Within PBEsol, In2Cu3SnSb3 in Cm, No. 8 (uniaxial [010] strain of +1.5%) is found to have a uniaxial stress σ (positive in tension) of 0.398 GPa.
K2NiF4-type La2NiO4 (uniaxial [001] strain of +3%) was studied in PBEsol (remark: not the ground state; doubtful), where its uniaxial stress σ (positive in tension) equals 3.986 GPa.
Within EAM (force field), Mo3Co4Ni5 in P4/mmm, No. 123 (uniaxial [110] strain of -2.25%) (remark: doubtful) is found to have a uniaxial stress σ (positive in tension) of -1.360 GPa.
Hg4ZnSeTe4 in R3m (+1% uniaxial strain along [0001]) was studied in GAM, where its uniaxial stress σ (positive in tension) equals 0.451 GPa.
Within PBEsol, La3TiSb5 in P63/mcm, No. 193 (uniaxial [11-20] strain of -2%) is found to have a uniaxial stress σ (positive in tension) of -2.014 GPa.
Within BEEF-vdW, Ga6TeSe2S3 in P3m1, No. 156 (uniaxial [1-100] strain of +1.5%) is found to have a uniaxial stress σ (positive in tension) of 1.103 GPa.
Ac2HfN2S2 in I4/mmm (+3% uniaxial strain along [001], other dimensions held) was studied in SevenNet-l3i5+D3(BJ) (machine-learned potential), where its uniaxial stress σ (positive in tension) equals 6.559 GPa.
Within WC, ZnSnP14 in Pnma (-3% uniaxial strain along [010]) is found to have a uniaxial stress σ (positive in tension) of -5.096 GPa.
Within r2SCAN, Ir7RhNi2 in P3m1 (+3% uniaxial strain along [0001]) is found to have a uniaxial stress σ (positive in tension) of 11.02 GPa.
Within r2SCAN, Al3Cu4 in I4/mmm, No. 139 (uniaxial [001] strain of -1%) (remark: doubtful: two programs disagree under PBEsol) is found to have a uniaxial stress σ (positive in tension) of -1.293 GPa.
Nb6InGa in Pm-3, No. 200 (+2.4% [111] uniaxial strain, lateral dimensions fixed) was studied in r2SCAN, where its uniaxial stress σ (positive in tension) equals 4.316 GPa.
Within r2SCAN, ScNiGa in P-62m, No. 189 (uniaxial [1-100] strain of +1.5%) is found to have a uniaxial stress σ (positive in tension) of 1.685 GPa.
Within PBEsol, CuZnO2 in P3m1, No. 156 (uniaxial [1-100] strain of -1%) (remark: doubtful) is found to have a uniaxial stress σ (positive in tension) of -1.029 GPa.
Within r2SCAN, Ti3AlN in Pm-3m, No. 221 (uniaxial [001] strain of +3.6%) is found to have a uniaxial stress σ (positive in tension) of 1.070 GPa.
AlAgF6 in R-3, No. 148 (uniaxial [0001] strain of -1%) was studied in r2SCAN, where its uniaxial stress σ (positive in tension) equals -0.684 GPa.
HfScIr2 in P42/mmc, No. 131 (uniaxial [100] strain of +2.4%) was studied in r2SCAN, where its uniaxial stress σ (positive in tension) equals 0.111 GPa.